Simulation summary

CuScP2Se6 (monolayer, CuInP2S6-type) (upward-pointing dipole, relaxed from a polar starting structure) was studied in PBEsol with spin-orbit coupling (remark: not checked against measurements; another form is lower than the polar one), where its VBM at Γ relative to the vacuum level above equals -5.465 eV and its K-point conduction-band minimum (CBM) measured from the upper-surface vacuum level equals -4.160 eV.
Within harmonic transition-state theory on r²SCAN+rVV10//rev-vdW-DF2, Co(CH2CHCH2)(CO)3_ads + H_ads → Co(CO)3_ads + CH3CHCH2_ads on mixed Co/Si-terminated CoSi(100) pre-covered with 15.4 H per nm² (simulation cell of 1.56 nm² in the surface plane) (remark: the same calculation in rev-vdW-DF2 missed its lab check on clean surfaces' barriers; an adsorbed state may be short-lived; the barrier may be too low, as DFT didn't follow the whole path; only an estimate, as no saddle converged; the slab's lower magnetic state isn't used; may be too fast, as any rise to the separated fragments isn't counted; further bonds break past the saddle) is found to have a log10(k_f/s⁻¹) at 200 °C, per site at unit coverages of 2.9, a log10(k_f/s⁻¹) at 300 °C, per site at unit coverages of 5.1 and a log10(k_f/s⁻¹) at 400 °C, per site at unit coverages of 6.6.
Within PBE0-D3(BJ)//ωB97X-D3(BJ), electron-impact ion-pair formation from gas-phase GeCl3(NiPr2) yielding GeCl3⁻ and rearranged NiPr2⁺ (remark: not checked against measurements) is found to have a thermochemical threshold E_th(0 K) of 3.78 eV.
Within r²SCAN ΔSCF on r²SCAN+rVV10 geometries, a surface O atom (bonded to 2 Ga, and to B of the adsorbate; 0.2 Å above the adsorbate-free surface's top heavy atom) beside reacted BCl3 (split into BCl2 (on Ga and O) and Cl (on Ga)) on bare (010) face of beta-Ga2O3 (adsorbate coverage of 0.73 per nm²) (remark: its lab check passed, but had no case like this; the surface is metastable, as it has a lower form; other products may be lower) is found to have an O 1s binding energy (referenced to the vacuum level of the adsorbate-free surface, calibrated to one measured line) of 538.26 eV, an O 1s core-level shift with respect to the substrate line of 1.92 eV, an O 1s BE shift from the substrate line (initial-state part only) of 1.82 eV and a final-state component of the O 1s CLS (referenced to the substrate line) of 0.10 eV.
Within scalar-relativistic r²SCAN, a pair of neutral Lu atoms in vacuum (zero of energy at infinitely separated atoms, lowest electronic state obtained) (remark: not checked against measurements) is found to have an energy relative to the separated atoms at R = 0.9 Å of 424.7 eV, an energy relative to the separated atoms at R = 1 Å of 251.7 eV, an energy relative to the separated atoms at R = 1.1 Å of 153.2 eV, an energy relative to the separated atoms at R = 1.2 Å of 95.91 eV, an energy relative to the separated atoms at R = 1.3 Å of 60.71 eV and an energy relative to the separated atoms at R = 1.4 Å of 38.85 eV.
gaseous WCp(CO) (name: carbonyl(cyclopentadienyl)tungsten) was studied in binary-encounter-Bethe (BEB) theory on G0W0 levels//ωB97X-D3(BJ) (remark: not checked against measurements; a ground state's spin is unsure), where its k_iz (Maxwellian, T_e = 2 eV) equals 1.6e-15 m³/s, its k_iz (Maxwellian, T_e = 3 eV) equals 8.5e-15 m³/s, its k_iz (Maxwellian, T_e = 5 eV) equals 4e-14 m³/s and its k_iz (Maxwellian, T_e = 10 eV) equals 1.7e-13 m³/s.
The aluminum-hydrogen pair (Al_Ga–H_i) in wurtzite GaN (spin magnetic moments of 1 and 0 μB in charge states 0 and -1, respectively) was studied in DD-r²SCAN (remark: one charge is never the lowest (negative U); the pair isn't bound at some charges), where its mass-weighted structural difference ΔQ = (Σ m_i ΔR_i²)^½ between charge states 0 and -1 equals 2.04 amu^½ Å and its maximum atomic displacement between charge states 0 and -1 equals 0.23 Å.
Within r²SCAN molecular dynamics, one impact of a neutral 15 eV Ar atom on monolayer WS2 (normal incidence, aimed 0.1 Å from the highest atom (S), path passing 0.10 Å from S at the top and 1.73 Å from W 1.6 Å below the top, slab at 0 K, depth below the host's highest atom (negative above)) (remark: one trajectory, not a mean) is found to have a potential energy change at 81.5 fs of 6.89 eV, a potential energy change at 96.8 fs of 8.08 eV, a potential energy change at 110.6 fs of 7.66 eV, a potential energy change at 152.9 fs of 6.06 eV and a potential energy change at 405.7 fs of 3.90 eV.
Within r²SCAN-D4//ωB97X-D3(BJ), the gas-phase dissociative ionization e⁻ + AsMe2(tBu) → AsMe(tBu) + CH3⁺ + 2 e⁻ (remark: not checked against measurements) is found to have a thermochemical threshold E_th(0 K) of 12.67 eV.
Within optB86b-vdW on r²SCAN geometries, Cr migration by the vacancy mechanism in RuAl [Pm-3m] (on Al's site, paired with a vacancy of Al) (remark: in the lowest pair an atom of Ru has filled the Al vacancy and left its own site empty) is found to have a μ(Cr) in the lowest-energy state of 0.58 Bohr magnetons.
heavily aluminum-doped ZnSe (F-43m, 1.4×10²¹ dopant atoms/cm³ on 6.25% of the zinc sites) (neutral dopant in a -43m configuration, repeated periodically, cell clamped at the dopant-free r2SCAN lattice) was studied in r2SCAN meta-GGA (remark: not checked against measurements), where its mean radius R_1 of the first coordination shell of Al equals 2.419 Å, its shift of Al away from its nominal lattice site equals 0.00 Å and its mean bond distance between the atom to be replaced and its first neighbours in the perfect host crystal equals 2.454 Å.
A surface Ni atom (bonded to 6 Si, and to Ru of the adsorbate; 1.3 Å below the adsorbate-free surface's top heavy atom) beside intact adsorbed Ru(EtCp)2 on bare Pnma-NiSi(010) (shortest cell edge along b) (adsorbate coverage of 0.44 per nm²) was studied in r²SCAN ΔSCF on r²SCAN+rVV10 geometries (remark: its lab check passed, but had no case like this; the thin slab distorts; the surface is metastable, as it has a lower form; partly dissociated, with a bond stretched by over 18%), where its Ni 2p3/2 core-level shift with respect to the substrate line equals -0.35 eV, its Ni 2p3/2 BE shift from the substrate line (initial-state part only) equals -0.25 eV and its final-state component of the Ni 2p3/2 CLS (referenced to the substrate line) equals -0.10 eV.
the reaction Ir(cod)(Cp)* → Ir(cyclo[CCH2CH2CHCHCH2CH2CH])(Cp)* + H* on Ir(211) precovered with 1.6 (Cp) per nm² (1.82 nm² cell, cod: 1,5-cyclooctadiene) was studied in harmonic transition-state theory on RPBE//rev-vdW-DF2 (remark: an adsorbate's ring lies on the surface, and has nearly left its metal; the barrier may be far too high, as the path may not begin at the reactant's lowest pose; may be too fast, as any rise to the separated fragments isn't counted; the reactant is unbound in this method, so this means little), where its base-10 logarithm of the forward reaction rate constant in s⁻¹ at 200 °C equals 5.0, its base-10 logarithm of the forward reaction rate constant in s⁻¹ at 300 °C equals 6.4 and its base-10 logarithm of the forward reaction rate constant in s⁻¹ at 400 °C equals 7.4.
A free-standing 0.82 nm diameter [0001] nanowire of Pd2Al3 [P-3m1] (17 atoms per repeat, as Al10Pd7) was studied in r2SCAN meta-GGA, where its mean bond-length relaxation (d_relaxed − d_ideal)/d_ideal from the ideal cut equals -1.7 % and its largest center-to-center distance between atoms across the nanowire equals 7.1 Å.
A Zn atom (bonded to 4 O at 1.93 to 2.10 Å) in a-InZnO (In:Zn = 1:3) (pristine, quenched model 7) was studied in r²SCAN with semicore states (remark: such values missed their lab check; a learned potential made the glass), where its ⁶⁷Zn quadrupolar coupling constant C_Q equals -22.9 MHz.
A Zn atom (bonded to 4 O; 2.82 Å from the defect) at interstitial H (charge -1; as H on metal; nearest metals Ga at 1.7 Å, In at 1.9 Å, Zn at 2.8 Å, Zn at 2.9 Å and Zn at 3.2 Å) in amorphous phase of In-Ga-Zn-O with 1:1:2 cation stoichiometry was studied in LAK on r²SCAN geometries (remark: such values missed their lab check; a learned potential made the glass; usually not the lowest form at this charge), where its ⁶⁷Zn quadrupolar coupling constant C_Q equals -18.5 MHz.
Within TASK on r²SCAN geometries, bulk InP (F-43m) in which 1.56% of the indium sites are occupied by lead (impurity density 3.1×10²⁰ cm⁻³) (neutral dopant repeated periodically, cell clamped at the dopant-free r2SCAN+rVV10 lattice, SO coupling ignored) (remark: not checked against measurements; one dopant per cell can't show mixed charge states) is found to have a free-carrier-to-dopant ratio n_free/N_dop (carriers in host bands) of 0.00.
A beryllium substitutional on carbon (Be_C) in WC [P-6m2, no. 187] (Δμ_i ≤ 0 and vacancy E_f ≥ 0 as the only bounds on the rich limits, no limits from other compounds) was studied in PBEsol on r²SCAN geometries (remark: not checked against measurements), where its Be impurity formation energy in the W-rich limit, referenced to bulk Be equals 3.18 eV and its Be impurity formation energy in the C-rich limit, referenced to bulk Be equals 3.67 eV.
A hydrogen interstitial defect (H_i) in Nb4N3 [I4/mmm, no. 139] (most stable position, H coordination: 6 Nb, H source: H2(g)) was studied in PBEsol on rescaled r²SCAN geometries (remark: not checked against measurements), where its solution energy E_sol excluding zero-point energy equals -0.89 eV and its impurity solution energy after r2SCAN zero-point correction equals -0.87 eV.
Within harmonic transition-state theory on optB88-vdW//rev-vdW-DF2, HCOOH(ads) → CHOH(ads) + O(ads) on Ru(0001) at a C2H5 precoverage of 4.9 nm⁻² (simulation cell of 1.02 nm² in the surface plane) (remark: the same calculation in rev-vdW-DF2 missed its lab check on clean surfaces' barriers; the layer has a lower arrangement that the search missed; the barrier may be too high, as the path starts above the reactants' lowest state; the search may have missed a lower arrangement of the layer) is found to have a base-10 logarithm of the forward reaction rate constant in s⁻¹ at 200 °C of 0.5, a base-10 logarithm of the forward reaction rate constant in s⁻¹ at 300 °C of 2.5, a base-10 logarithm of the forward reaction rate constant in s⁻¹ at 400 °C of 3.9 and a log10(reaction probability per collision from the gas) at 300 °C, site blocking by the layer ignored of -8.0.
The titanium-vacancy pair (Ti_Zr–V_O) in monoclinic ZrO2 [P21/c, no. 14] (charge +1, spin 1/2, on the O site with 3 Zr at a mean 2.09 Å, about C1 symmetry, nucleus: Ti with 6 O at 1.95 to 2.33 Å, part of the defect and with the most spin) was studied in r²SCAN on HSE06 geometries (remark: not checked against measurements), where its nuclear quadrupole coupling constant C_Q of ⁴⁷Ti equals -29.8 MHz.
One impact of a neutral 5 eV Cl atom on NH2- and NH-terminated a-Si3N4 (rearranged structure) (θ = 0° from the surface normal, impact parameter b = 1.12 Å (N, depth 4.2 Å) and 0.41 Å (Si, depth 5.2 Å), T_slab = 0 K, depth = 0 at the topmost host atom, negative above) was studied in r²SCAN molecular dynamics (remark: one trajectory, not a mean; a learned potential made the glass), where its projectile nearest-neighbour distance after 1.3 fs equals 2.99 Å, its projectile nearest-neighbour distance after 13.3 fs equals 2.42 Å, its projectile nearest-neighbour distance after 25.3 fs equals 1.99 Å, its projectile nearest-neighbour distance after 37.3 fs equals 2.09 Å, its projectile nearest-neighbour distance after 49.3 fs equals 2.44 Å and its projectile nearest-neighbour distance after 61.3 fs equals 2.11 Å.
The reaction O-Cu(acac)* + N2H4 → O-Cu(NHNH2)* + Hacac (co-reactant's ligand exchange; following O-H* + Cu(acac)2 → O-Cu(acac)* + Hacac; the grafted Cu is bonded to one O of the surface) on hydroxylated α-cristobalite SiO2(101) with 4.9 single silanols per nm² (1.63 nm² slab cell) was studied in r²SCAN+rVV10, where its product-state bond length of the newly formed Cu–N bond equals 1.79 Å and its product-state bond length of the newly formed H–O bond equals 0.97 Å.
Within collision-limit rate theory on PW6B95-D3(BJ)//ωB97X-D3(BJ), the protolytic ligand substitution of IrCl(CO)3(g) with (CH3)2NNH2(g) that produces Ir(CH3N(CH3)NH)(CO)3(g) and releases HCl(g) (remark: the same calculation in ωB97M-V missed its lab check on rates; no saddle was found, and the real rate may be far lower) is found to have a log10 of the upper-bound bimolecular rate constant in cm³/(molecule·s) at 100 °C (high-pressure limit) of -21.7, a log10 of the upper-bound bimolecular rate constant in cm³/(molecule·s) at 200 °C (high-pressure limit) of -19.5, a log10 of the upper-bound bimolecular rate constant in cm³/(molecule·s) at 300 °C (high-pressure limit) of -18.0 and a log10 of the upper-bound bimolecular rate constant in cm³/(molecule·s) at 400 °C (high-pressure limit) of -16.9.
Within HSE06 hybrid DFT, a manganese substitutional on tin (Mn_Sn) in rutile SnO2 [P42/mnm, no. 136] (charge +1, spin 2, about C2v symmetry, nucleus: Sn with 6 O at 2.05 to 2.11 Å, 3.7 Å from the atom with the most spin, mean of 4 alike) is found to have a site spin magnetisation (Voronoi-cell integration) of 0.001 electrons and a PAW-sphere s spin population of the atom of 0.001 electrons.
Al-P bond breaking by HBr(aq) in AlP modeled as an Al(OH)2(H2O)-PH2 cluster (pathway with the new ligand coordinating to the metal first, 3 additional explicit waters, preformed etchant complex at 1 mol/L) was studied in LC-ωPBE-D3(BJ)/SMD//B3LYP-D4 (remark: this method missed its lab check; includes the metal's uptake of water; the metal may hold too few waters), where its Gibbs free energy of the reactant complex relative to the separated reactants at 25 °C equals -20.1 kJ/mol, its Gibbs free energy change from the isolated reactants to the first transition state, which involves hydrogen transfer, at 25 °C equals 10.4 kJ/mol, its Gibbs energy of the first intermediate relative to the separated reactants, with the bond whole and no new group other than water on the metal, 25 °C equals -79.9 kJ/mol, its ΔG_TS2 relative to the free reactants (Al-Br bond forming, T = 25 °C) equals -42.7 kJ/mol, its relative free energy of the bond-intact second intermediate bearing a new non-aqua ligand on the metal (25 °C, sum of isolated reactants set to zero) equals -62.5 kJ/mol and its G_rel of the product complex (25 °C, reference: infinitely separated reactants) equals -86.0 kJ/mol.
Within r²SCAN+rVV10, one N2 molecule in a-SiN:H ([H] = 20 at.%, cell composition Si44N62H26) (at one cell's bottleneck, in a ring of 10 Si and 10 N atoms, centred 1.68 Å from the nearest atom of the undisturbed glass, closest contact N to H 2.06 Å) (remark: not checked against measurements; the glass is a bond-switching model; for the intact gas, which may also react with the glass) is found to have an activation energy for permeation, from the gas phase to the top of the easiest path through the glass of 1.18 eV, a diffusion energy barrier ΔE_diff (top of the easiest pathway through the glass, with the lowest-energy site as zero) of 1.57 eV and a zero-point energy (ZPE) correction to the energy barrier for permeation of 0.05 eV.
Within transition-state theory on RPBE with r²SCAN+rVV10's prefactor, a single Ga adatom on the Al(111) surface (remark: the same calculation in r2SCAN+rVV10 missed its lab check on barriers; only a scale, as the barrier is under 3 kT) is found to have a k_hop per path along the easiest direction (T = 25 °C) of 3.6e+11 s⁻¹, a k_hop per path along the easiest direction (T = 100 °C) of 5e+11 s⁻¹, a k_hop per path along the easiest direction (T = 250 °C) of 7.4e+11 s⁻¹ and a k_hop per path along the easiest direction (T = 400 °C) of 9.2e+11 s⁻¹.
An iridium interstitial defect (Ir_i) in m-HfO2 (charge 0, spin 1/2, about C1 symmetry, nucleus: Ir with 4 O at 2.07 to 2.47 Å and 4 Hf at 2.51 to 2.83 Å, part of the defect and with the most spin) was studied in HSE06 hybrid DFT (remark: this charge is never the stable one), where its site spin magnetisation (Voronoi-cell integration) equals 0.578 electrons, its PAW-sphere s spin population of the atom equals 0.192 electrons, its N_p↑ − N_p↓ in the atom's PAW sphere equals 0.008 electrons, its N_d↑ − N_d↓ in the atom's PAW sphere equals 0.512 electrons and its f-electron spin density integrated over the atomic PAW sphere equals 0.001 electrons.
Within optB88-vdW//rev-vdW-DF2, the reaction Rh(hfac)(CO)2* → Rh(CO)2* + hfac* on Rh(211) precovered with 5.6 Al per nm² (1.78 nm² cell, hfac: hexafluoroacetylacetonate) (remark: the same calculation in rev-vdW-DF2 missed its lab check on clean surfaces' barriers; it may split as it lands; DFT didn't follow the whole path) is found to have an intrinsic activation energy of the surface step, from the adsorbed reactant of 2.09 eV.
Migration of the hydrogen interstitial in Ta [P42/mnm, no. 136] (at the highest-energy saddle point for 3D diffusion, H coordinated by 3 Ta) was studied in r2SCAN meta-GGA, where its vibrational quantum of H for the lower of two modes orthogonal to the reaction coordinate (rigid host) equals 220 meV and its upper local-mode energy ħω_⊥ of hydrogen transverse to the path (frozen host) equals 238 meV.
Within RPBE//r²SCAN+rVV10, the reaction Ge-H* + Si2Cl6 → Ge-Cl* + SiH(SiCl3)Cl2 (ligand's swap with surface hydrogen; SiCl3 = trichlorosilyl) on Ge(100)-(2×1)-H with singly H-terminated dimer atoms (1.28 nm² slab cell) (remark: not checked against measurements) is found to have a reactant adsorption energy (negative if bound) of 0.62 eV, a reaction energy with both reactants and products at infinite separation of 0.11 eV, a reaction energy from separated reactants to adsorbed products, before desorption of 0.83 eV and a product desorption energy of -0.72 eV.